DFT results

Calculations on Zn3Al in P-6m2 with DFT-LDA (remark: doubtful) yield an avg. Fermi velocity v_F of 9.427 10⁵ m/s.
With DFT (PBEsol), we obtain for LuScAl4S8 in C2/m a mass density of 3.588 g/cm3, an average nearest-neighbor distance ⟨d_NN⟩ of 2.362 Å, a unit cell dimension a of 12.58 Å, a cell parameter along the b axis of 7.307 Å, a c-axis lattice parameter of 7.146 Å and an angle between the a and c axes of the conventional cell of 124.6 deg.